Computed values

## InGaZnO4 in the amorphous phase, O atom (bonded to 1 In, 1 Ga and 1 Zn; 2.95 Å from the defect) at an O vacancy holding one H (charge +1; as H on metal; the missing O was bonded to 3 In; nearest metals In at 2.0 Å, In at 2.1 Å, In at 2.3 Å, Zn at 3.1 Å and In at 3.1 Å)
r2SCAN results
remark: such values missed their lab check; a learned potential made the glass
quadrupole coupling C_Q of ¹⁷O: 4.48 MHz
field-gradient asymmetry η: 0.19